{"compound": "copper (Cu)", "space_group": "Fm-3m, no. 225", "system": "decohesion at a (100) layer of scandium atoms substituting for copper, 3.92 Sc per nm² or 1 per 4 primitive cells of the plane, neutral cell, cut between atomic planes 1.79 Å apart, with Sc on the relaxed surface after cleaving", "method": "r²SCAN", "workfunction (of the face with Sc) [eV]": 3.41}
{"compound": "tungsten (W)", "space_group": "Im-3m, no. 229", "system": "(12 5 5)-oriented surface, unreconstructed, vicinal to (211)", "method": "LDA on rescaled PBEsol geometries", "remark": "not checked against measurements", "workfunction [eV]": 4.50}
{"compound": "Ir", "space_group": "Fm-3m", "system": "(210) surface, 15.5 Å slab, relaxed in the 1×1 cell, cut between atomic planes 0.86 Å apart", "method": "r²SCAN", "workfunction [eV]": 5.03, "lab value": "Ir (fcc, Fm-3m): work function = 5 eV (single crystal, (210) face, field emission)"}